First-principles data

* Cd2Mg4S5O (Cm): AM05 (remark: doubtful: it includes the strain energy of another functional's geometry) energy of mixing from CdMg2O3 and CdMg2S3 in the P3m1 structure 35.16 meV/atom